Within HSE06+BSE, monoclinic In2F3 in C2/m (ε_biax = +0.75% in the (001) plane) is found to have an Eb (lowest direct exciton) of 0.541 eV and an energy of the lowest optically active exciton of 2.380 eV.
Within HSE06+BSE, C9H5N in P-1 (+1.5% biaxial strain in the (001) plane) is found to have an Eb (lowest direct exciton) of 1.821 eV and an energy of the lowest optically active exciton of 2.545 eV.
Within G0W0+BSE, hexagonal CrLiRbO4 in P63 is found to have an Eb (lowest direct exciton) of 3.245 eV, an energy of the lowest optically active exciton of 3.830 eV and a refractive index n at 589 nm with electron-hole interaction of 1.657.
Within evGW0+BSE, orthorhombic AgNCO in Cmcm is found to have an Eb (lowest direct exciton) of 0.556 eV and a refractive index n at 589 nm with electron-hole interaction of 2.080.
Within HSE06+BSE, hexagonal LiO in P63/mmc (+1.5% uniaxial strain along [1-100]) is found to have an Eb (lowest direct exciton) of 2.574 eV.
Within HSE06+BSE, C4H12Si in Pnma is found to have an Eb (lowest direct exciton) of 1.176 eV, an energy of the lowest optically active exciton of 6.034 eV and a refractive index n at 589 nm with electron-hole interaction of 1.643.
Within HSE06+BSE, tetragonal Rb2O8IBr in I-4m2 (at 5 GPa) is found to have an Eb (lowest direct exciton) of 2.598 eV and an energy of the lowest optically active exciton of 3.350 eV.
K4TlInCl6 in C2/m was studied in HSE06+BSE, where its Eb (lowest direct exciton) equals 1.025 eV, its energy of the lowest optically active exciton equals 3.302 eV and its refractive index n at 589 nm with electron-hole interaction equals 2.047.
Measurements on CaZrSi2O7 (C2) find a refractive index of 1.736 (gittinsite, at 589 nm). Within G0W0+BSE, CaZrSi2O7 in C2 is found to have an Eb (lowest direct exciton) of 1.371 eV, an energy of the lowest optically active exciton of 6.727 eV and a refractive index n at 589 nm with electron-hole interaction of 1.776.
Within HSE06+BSE, YInCl6 in C2 is found to have an Eb (lowest direct exciton) of 1.102 eV, an energy of the lowest optically active exciton of 4.169 eV, an absorption edge at α = 10 μm⁻¹ of 4.048 eV, a R at 589 nm of 10.12 % and an optical constant n at 589 nm of 1.933.
CBrN in I4mm (at 4 GPa) was studied in HSE06+BSE, where its Eb (lowest direct exciton) equals 1.509 eV, its energy of the lowest optically active exciton equals 4.566 eV and its refractive index n at 589 nm with electron-hole interaction equals 1.917.
Within HSE06+BSE, tetragonal HfCs2ClBr5 in I4mm is found to have an Eb (lowest direct exciton) of 1.372 eV, an energy of the lowest optically active exciton of 3.354 eV and a refractive index n at 589 nm with electron-hole interaction of 2.016.
tetragonal AlLuZnSe4 in I-4 was studied in HSE06+BSE (remark: doubtful), where its Eb (lowest direct exciton) equals 0.353 eV and its energy of the lowest optically active exciton equals 3.413 eV.
rhombohedral LiN3 in R-3m (shear strain of +3.38% between the [0001] and [1-100] directions) was studied in G0W0+BSE, where its Eb (lowest direct exciton) equals 3.157 eV and its refractive index n at 589 nm with electron-hole interaction equals 1.700.
Within HSE06+BSE, rhombohedral MoAsF6 in R-3 is found to have an Eb (lowest direct exciton) of 3.198 eV, an energy of the lowest optically active exciton of 3.023 eV and an absorption edge at α = 10 μm⁻¹ of 2.997 eV.
Within HSE06+BSE, rhombohedral C6H12N3OP in R3m (at 8 GPa) is found to have an Eb (lowest direct exciton) of 1.004 eV and a refractive index n at 589 nm with electron-hole interaction of 1.880.